First-principles data

[DFT (PBE)] orthorhombic AuLiS (Fddd, #70), substitutional Cd impurity at the Li site, 1/8 substitution: energy of substitution = 2.64 eV
[PW91] (001) α-cristobalite germanium oxide surface (P4_12_12, #92), 5.5 Å thick layer: ionization potential = 8.18 eV
[DFT (PBEsol)] Co2HfSi2 (I4/mmm), (100) surface, 5.5 Å film: avg. NN distance r_NN = 2.309 angstrom, film thickness (nucleus to nucleus) = 3.999 angstrom, minimum interatomic distance = 2.155 angstrom
[DFT (PBE)] GeBi2Te4, Br substituting for Te (3-fold site) in a sheet, 1 in 16 (remark: doubtful: the moment doesn't fit the electron count, so bands are partly filled on this k-mesh): M_tot per cell = 0.764 μB, largest atomic spin magnetic moment = 0.031 μB
[DFT (PBE)] ZrTaC2 (P4/mmm), (110) surface, 9.1 Å film: N(E) within ~0.2 eV of E_F = 0.212 states/eV per atom
[DFT (PBEsol)] tetragonal Co6InN2Sc (P4/mmm, #123), neutral vacancy on the Co sublattice (site 2 of 3), 40-atom host supercell, chemical potentials taken from the elemental phases: energy of formation = 0.33 eV
[revPBE] (10-10) trigonal Mg6SeTe5 surface (P-3m1, #164), 3.6 Å thick layer: ionization potential = 4.23 eV
[DFT (PBE)] tetragonal Cd2STe (P-4m2, #115), substitutional As impurity at the S site, 1/8 substitution: unit-cell parameter a = 4.448 angstrom, lattice parameter c = 6.299 angstrom, mean distance between the dopant and its 4 nearest neighbours = 2.638 angstrom, relative change in mean atomic volume = 0.542 %
[DFT (PBE)] hcp Cu (P63/mmc), (10-10) surface, 13.1 Å film: work function Φ = 4.66 eV; vs measured: Cu (phase not stated): work function 4.65 eV (polycrystal or average over low-index faces)
[MACE-MPA-0 (machine-learned potential)] (010) orthorhombic N2TiZr3 surface (Amm2, #38), 3.8 Å thick layer: surface energy σ = 1.96 J/m^2
[DFT (PBE)] hexagonal AgO2Sc (P6_3/mmc, #194), neutral vacancy on the Sc sublattice, 32-atom supercell: avg. 1NN radial relaxation around the defect (+ outward, − inward) = 0.201 angstrom, largest displacement of a host atom = 0.202 angstrom
[DFT (PBE)] tetragonal Co2PdPtSi2 (P-4m2, #115), substitutional In impurity at the Pd site, 1/4 substitution: N(E) within ~0.4 eV of E_F = 0.405 states/eV per atom
[rev-vdW-DF2] orthorhombic germanium monoselenide, sheet, number of layers: 2 (remark: doubtful): cleavage energy E_cl = 0.47 J/m^2
[HSE06+D3(BJ)-ATM] cuprite-type Ag2O (Pn-3m), (111) surface, 10.7 Å film: calculated electronic band gap = 1.51 eV; vs measured: bulk Ag2O (Pn-3m): band gap 1.2 eV (300 K)
[MACE-MPA-0 (machine-learned potential)] orthorhombic Al2InP3 (Cmc2_1, #36): formation energy = -0.49 eV atom⁻¹
[PBE+D3(BJ)] cubic silicon diarsenide: N(E) within ~0.4 eV of E_F = 0.202 states/eV per atom
[DFT (PBEsol)] monoclinic GeSi7 (Cm, #8), substitutional As impurity at the Ge site, 1/4 substitution: energy of substitution = 0.27 eV
[DFT (PBE)] (11-20) rhombohedral CGeSiSn surface (R3m, #160), 3.7 Å thick layer: calculated electronic band gap = 0.83 eV
[DFT (LDA)] GaAlP2 (P3m1) (remark: doubtful: it includes the strain energy of another functional's geometry): formation energy = -0.48 eV atom⁻¹
[PBE+D3(BJ)] Ti4S4TeSe3 (P3m1): D_calc = 4.725 g/cm3, avg. NN distance r_NN = 2.462 angstrom, unit-cell parameter a = 6.863 angstrom, lattice parameter c = 5.895 angstrom, avg. distance from Se to its 3 NNs = 2.562 angstrom, avg. distance from Te to its 3 NNs = 2.765 angstrom
[hybrid DFT (HSE06)] (110) zincblende gallium antimonide surface, 6.4 Å thick layer: E_vac − E_CBM = 4.59 eV; vs measured: electron affinity 4.06 eV (single crystal, (110) face, photoelectric threshold minus gap)
[TPSS] monoclinic Al2Ga2InP5 (Pm, #6) (remark: doubtful: it includes the strain energy of another functional's geometry): formation energy = -0.44 eV atom⁻¹
[DFT (LDA)] orthorhombic Ba2O3Pd (Immm, #71), substitutional F impurity at the O site (next to 1 Pd), 1/15 substitution (remark: doubtful: it includes the strain energy of another functional's geometry): energy of substitution = -1.40 eV
[DFT (PBE)] monoclinic Pb6S5Se (C2/m, #12): Hill shear modulus = 29.55 GPa, E_Hill = 74.53 GPa, VRH Poisson's ratio = 0.261, aggregate compressional wave velocity V_P = 3.499 km s⁻¹, aggregate shear-wave velocity V_S = 1.990 km s⁻¹, Debye temperature from elastic constants = 218.2 K